DFT results

* hcp Ru (10-12)[1-210] symmetrical tilt grain boundary containing Ni, substitutional at Ru site, 2.92 solute atoms/nm²: r²SCAN closest Ni-Ru approach 2.49 angstrom, Ni solute Bader net charge -0.02 e, normal expansion relative to the clean grain boundary -0.10 angstrom